DFT results

Crystal; Space group; Case; Method; Result
Al2BSb4Y; P3m1; -; PET-OMAD-S (machine-learned potential); average volume per atom 28 Å^3/atom
ordered PdGe0.5Si0.5; P2_1/m; on the lattice of Ni2GeSi; DFT-PBE; electronic density of states near the Fermi level (within about 0.2 eV) 0.216 states/eV per atom